Simulation summary

formula, space group, case, theory, remark, surface energy [J/m²]
RuMoV, P4/nmm, "(101) surface plane, d_slab = 11.5 Å", SOGGA, doubtful: it includes the strain energy of another functional's geometry, 3.43
CuAu4Pd3, C2/m, "(010) surface plane, d_slab = 6.0 Å", DFT (r2SCAN), -, 1.40
ZrScTe, P4/nmm, "(001) surface plane, d_slab = 7.9 Å", DFT (r2SCAN), -, 1.10
MoTaO4, Cmmm, "(100) surface plane, d_slab = 13.9 Å", DFT (r2SCAN), -, 0.92